Task: estimate the r2SCAN result for ZrTm3Li3S8 in #166.
Answer: mean Bader basin volume (Li) 3.9 Å³, mean Bader basin volume (Tm) 14.1 Å³, mean Bader basin volume (Zr) 12.3 Å³ and mean Bader basin volume (S) 30.6 Å³

Q: What does r2SCAN give for Pt2HfMgSb2 in #122?
A: The elastic constant (C11) is 185 GPa, the elastic constant (C12) is 94.1 GPa, the elastic constant (C13) is 91.6 GPa, the elastic constant (C33) is 186 GPa, the elastic constant (C44) is 66.6 GPa and the elastic constant (C66) is 61.7 GPa.

Q: What does r2SCAN give for Ga2Zn3 in #166?
A: The interband ε2 (3 eV) is 5.8 and the interband ε2 (5 eV) is 1.3.

Q: What does r2SCAN+U give for V2Ni2EuO8 in #148?
A: The energy above hull is 56 meV/atom and the density is 5.44 g/cm³.

Task: estimate the r2SCAN result for Ba2PdAgAl6 in R-3m.
Answer: interband ε2 (3 eV) 15 and interband ε2 (5 eV) 3.9

Q: What does r2SCAN shifted to the HSE06 gap give for LaO2H2F in #11?
A: The onset of direct absorption at 1 per μm is 6.34 eV, the theoretical onset above band gap is 0.05 eV, the onset of direct absorption at 10 per μm is 7.31 eV, the direct absorption at 589 nm is 0.00 per μm and the efficiency of an ideal solar cell 0.5 μm thick by direct absorption is 0.0 %.

Task: estimate the r2SCAN result for HoMoO4F in P21/c.
Answer: electron density of states mass 6.3 m_e, effective density of conduction states at 300 K 3.9e+20 per cm³, distance to the next conduction band 0.00 eV, hole mass 3.4 m_e, hole density of states mass 4.4 m_e and effective density of valence states at 300 K 2.3e+20 per cm³

Task: estimate the r2SCAN result for Zn2Pd2MgSr in #164.
Answer: resistivity times mean free path along worst axis 22.3 ×10⁻¹⁶ Ω m²